First-principles data

formula & space group & system & theory & remark & result & observed \\
\hline
InSbSe3 & P3m1 & sheet, 1 layer & HLE17 & - & computed electronic band gap 1.2 eV & bulk InSbSe3 (α, orthorhombic): band gap 1.1 eV \\
ZrIrPdAl (110) & F-43m & film 6.7 angstroms in thickness & HSE & doubtful: it includes the strain energy of another functional's geometry & surface energy γ 1.6 J/m2 & - \\
CsRbO & R3m & - & LDA & doubtful: it relaxed to a cell whose proportions differ from the given one's by over 8%; without LO-TO splitting & highest phonon wavenumber at q = 0 (without LO–TO splitting) 288 1/cm & - \\
NbS$_{2}$F$_{2}$ & P-1 & - & HSE06+D3(BJ) & - & computed max. energy gap near E$_{F}$ 2.648 eV; computed HOMO-LUMO gap 2.648 eV & - \\